rhombohedral In₄C₂Sn (R3m) (+4.5% biaxial strain in the (0001) plane) was studied in rev-vdW-DF2, where its computed band gap equals 0.00 eV.
simple cubic Bi (Pm3̄m) was studied in AM05, where its computed band gap equals 0.00 eV. Experiment gives Bi (phase not stated) a band gap of 0.8 eV (monolayer, planar honeycomb bonded to SiC(0001), topologically nontrivial gap).
trigonal Be₂Cd₂Se₃Te (P3m1) was studied in PBEsol, where its formation energy equals -0.50 eV/atom.
Within PET-OMAD-S (machine-learned potential), CuPt-ordered In₂AsSb is found to have a formation energy of -0.11 eV/atom.
Within PET-MAD-S 1.6 (machine-learned potential), Ge3Si3N8 (Pm) (-0.75% uniaxial strain along [010]) is found to have an energy relative to the unstrained cell of 0.862 meV/atom and a uniaxial stress, positive in tension of -3.313 GPa.
MoW3 (Ama2) was studied in PBEsol, where its volume equals 15.7 Å³/atom.
rhombohedral Na₃Fe₃PdO₈ (R3̄m) was studied in PBEsol (remark: not the ground state; doubtful: the cells may be in different spin or electronic states, so their differences needn't come from the stated change), where its density of states within about 0.4 eV of the Fermi level equals 0.530 states/eV per atom, its spin polarisation near the Fermi level equals -6.75 % and its largest spin moment on one atom equals 3.846 μB.
Within mBJ, B20 CoSi (+3% biaxial strain in the (001) plane, other dimensions held) is found to have a computed band gap of 0.00 eV.